First-principles data

r²SCAN+U gives NaTlPuF6 in P-31c a Tl 6s orbital occupancy per atom of 1.9, a thallium 6s band centre (filled states only, valence band top at zero) of -1.89 eV, a Tl 6p orbital occupancy per atom of 0.3, a thallium 6p band centre (filled states only, valence band top at zero) of -3.38 eV, a Pu 6d orbital occupancy per atom of 1.2 and a plutonium 6d band centre (filled states only, valence band top at zero) of -3.77 eV.
r²SCAN+rVV10 predicts that H2SeO4 in P212121 has a H 1s orbital occupancy per atom of 0.4, a hydrogen 1s band centre (filled states only, valence band top at zero) of -7.12 eV, a Se 4p orbital occupancy per atom of 1.5, a selenium 4p band centre (filled states only, valence band top at zero) of -5.48 eV, an O 2p orbital occupancy per atom of 4.8 and an oxygen 2p band centre (filled states only, valence band top at zero) of -2.37 eV.
r²SCAN+rVV10 predicts that Ba2IrGaN in P4/mmm has a Ga 4p orbital occupancy per atom of 2.4, a centroid of the occupied Ga 4p PDOS (EF = 0) of -0.99 eV, a N 2p orbital occupancy per atom of 4.2 and a centroid of the occupied N 2p PDOS (EF = 0) of -4.77 eV.
r²SCAN+rVV10 predicts that C15H20O3 in P-1 has a C 2p orbital occupancy per atom of 2.9, a carbon 2p band centre (filled states only, valence band top at zero) of -4.41 eV, a H 1s orbital occupancy per atom of 0.7, a hydrogen 1s band centre (filled states only, valence band top at zero) of -4.92 eV, an O 2p orbital occupancy per atom of 4.6 and an oxygen 2p band centre (filled states only, valence band top at zero) of -3.76 eV.
r²SCAN+rVV10 predicts that InS in P-6m2 has an In 5s orbital occupancy per atom of 1.1, an indium 5s band centre (filled states only, valence band top at zero) of -5.70 eV, an In 5p orbital occupancy per atom of 1.6, a S 3p orbital occupancy per atom of 4.6 and a sulfur 3p band centre (filled states only, valence band top at zero) of -2.94 eV.
r²SCAN+rVV10 gives LaRhBr in R-3m a Br 4p orbital occupancy per atom of 5.3 and a centroid of the occupied Br 4p PDOS (EF = 0) of -4.21 eV.
r²SCAN+U+rVV10 gives TlVCl3 in P63/mmc a Tl 6s orbital occupancy per atom of 2.0, a thallium 6s band centre (filled states only, valence band top at zero) of -4.72 eV, a Tl 6p orbital occupancy per atom of 0.7, a V 3d orbital occupancy per atom of 3.7, a vanadium 3d band centre (filled states only, valence band top at zero) of -1.04 eV and a Cl 3p orbital occupancy per atom of 5.5.
DFT-r2SCAN predicts that K3IrO5 in P3121 has a K 3p orbital occupancy per atom of 6.0, a potassium 3p band centre (filled states only, valence band top at zero) of -12.71 eV, an Ir 5d orbital occupancy per atom of 5.8, an iridium 5d band centre (filled states only, valence band top at zero) of -6.05 eV, an O 2p orbital occupancy per atom of 4.9 and an oxygen 2p band centre (filled states only, valence band top at zero) of -2.93 eV.
DFT-r2SCAN predicts that Ba8RhPd2Ag in P2/m has an Ag 4d orbital occupancy per atom of 9.9 and a centroid of the occupied Ag 4d PDOS (EF = 0) of -5.18 eV.
r²SCAN+rVV10 gives Eu3Si2As4 in P21/c a Eu 5d orbital occupancy per atom of 1.5, a Eu 4f orbital occupancy per atom of 6.9, a centroid of the occupied Eu 4f PDOS (EF = 0) of -0.28 eV, a Si 3p orbital occupancy per atom of 2.4, an As 4s orbital occupancy per atom of 1.5 and a centroid of the occupied As 4s PDOS (EF = 0) of -11.23 eV.
DFT-r2SCAN gives MgPd3Ag2 in Cmmm a Pd 4d orbital occupancy per atom of 9.6, a centroid of the occupied Pd 4d PDOS (EF = 0) of -2.33 eV, an Ag 4d orbital occupancy per atom of 9.8 and a centroid of the occupied Ag 4d PDOS (EF = 0) of -4.30 eV.
DFT-r2SCAN gives Er2NiSn6 in Cmmm an Er 5d orbital occupancy per atom of 2.3, a centroid of the occupied Er 5d PDOS (EF = 0) of -2.35 eV, a Ni 3d orbital occupancy per atom of 8.9, a centroid of the occupied Ni 3d PDOS (EF = 0) of -2.12 eV, a Sn 5s orbital occupancy per atom of 1.4 and a centroid of the occupied Sn 5s PDOS (EF = 0) of -7.45 eV.
DFT-r2SCAN predicts that Ra2AmB6O12 in R-3 has an Am 6d orbital occupancy per atom of 0.7, a centroid of the occupied Am 6d PDOS (EF = 0) of -7.24 eV, an Am 5f orbital occupancy per atom of 6.9, a centroid of the occupied Am 5f PDOS (EF = 0) of -0.20 eV, a B 2p orbital occupancy per atom of 1.0 and a centroid of the occupied B 2p PDOS (EF = 0) of -9.17 eV.
DFT-r2SCAN predicts that Sc2O3 in R-3 has a Sc 3d orbital occupancy per atom of 1.2, a scandium 3d band centre (filled states only, valence band top at zero) of -2.08 eV, an O 2p orbital occupancy per atom of 5.0 and an oxygen 2p band centre (filled states only, valence band top at zero) of -1.57 eV.
DFT-r2SCAN predicts that EuAcPd4 in F-43m has a Eu 5d orbital occupancy per atom of 1.6, a centroid of the occupied Eu 5d PDOS (EF = 0) of -2.89 eV, a Eu 4f orbital occupancy per atom of 6.9, a centroid of the occupied Eu 4f PDOS (EF = 0) of -0.34 eV, an Ac 6d orbital occupancy per atom of 2.1 and a centroid of the occupied Ac 6d PDOS (EF = 0) of -2.80 eV.
r²SCAN+rVV10 predicts that La6CuSe5 in C2/m has a Se 4p orbital occupancy per atom of 4.4 and a centroid of the occupied Se 4p PDOS (EF = 0) of -4.27 eV.